Calculated properties

| compound | symmetry | system | theory | surface formation energy [J/m^2] |
|---|---|---|---|---|
| V2W4B2C5 | P-6m2 | (10-13) slab | r2SCAN | 3.36 |
| BaLa3Cu4O12 | Im-3 | (201) slab | r2SCAN | 1.41 |